First-principles data

ZnIn₂Se₂S₂ (Cmm2) | PBEsol | longitudinal speed of sound in a polycrystal: 3.771 km/s | transverse speed of sound in a polycrystal: 2.094 km/s | elastic Debye temperature: 237.6 K
BaSrCuSi₂O₇ (P2₁) | PBEsol | longitudinal speed of sound in a polycrystal: 5.758 km/s | transverse speed of sound in a polycrystal: 3.060 km/s | elastic Debye temperature: 418.7 K
Au2AsPO8 (C2) | N12 (remark: doubtful: it relaxed to a cell whose proportions differ from the given one's by over 8%) | longitudinal speed of sound in a polycrystal: 2.875 km/s | transverse speed of sound in a polycrystal: 1.622 km/s | elastic Debye temperature: 215.1 K
Li₆Be₃SiGe₂ (Imm2) | r2SCAN | longitudinal speed of sound in a polycrystal: 7.206 km/s | transverse speed of sound in a polycrystal: 4.670 km/s | elastic Debye temperature: 662.8 K